{"compound": "bare tungsten(110)", "system": "reaction Hf(NMe2)4 → C8H23HfN4* + H* (by C-H scission; Hf(NMe2)4 = tetrakis(dimethylamido)hafnium) at a full inhibitor layer of octylphosphonic acid (bound by OctPO3H2 → PC8H18O3* + ½ H2; 5.4 per nm²), less one molecule per cell,, simulation cell cross-section 1.48 nm²", "method": "rev-vdW-DF2//r2SCAN+rVV10", "remark": "not checked against measurements; from a constrained structure, not a true saddle; the inhibitors move aside, over an unknown barrier; the reference layer relaxed to a lower form", "transition-state energy (relative to the separated reactants) [eV]": 6.51, "activation barrier (from the adsorbed state) [eV]": 6.99, "shift of the transition-state energy by the inhibitor (inhibited less uninhibited surface, each at its best site) [eV]": 9.55}
{"compound": "bare copper(111)", "system": "reaction [C6H6N]* + Si(NCO)4 → NCO* + [C6H6N]Si(NCO)3 at a full inhibitor layer of aniline (bound by aniline → C6H6N* + ½ H2; 5.4 per nm²), simulation cell cross-section 1.48 nm²", "method": "optB88-vdW//r2SCAN+rVV10", "remark": "not checked against measurements; a surface atom is drawn up, over an unknown barrier", "reaction energy (from the separated reactants to the adsorbed products) [eV]": 0.32}